Computed values

1. calcium uranate (CaUO₄) [R3̄m]: r2SCAN shifted to the HSE06 gap direct optical absorption onset E_onset at 1 μm⁻¹ 4.13 eV, calculated E_onset − Eg 0.33 eV, direct optical absorption onset E_onset at 10 μm⁻¹ 4.15 eV, α_dir(589 nm) 0.00 per μm, maximum theoretical PV efficiency for a 0.5-micrometer-thick absorber (direct absorption only) 0.0 %
2. Au₆Sn₂Zn [Cmmm]: r2SCAN ε2^inter(0.5 eV) 133, ε2^inter(0.75 eV) 104, ε2^inter(1 eV) 73, ε2^inter(1.25 eV) 44, ε2^inter(1.5 eV) 30, ε2^inter(2 eV) 17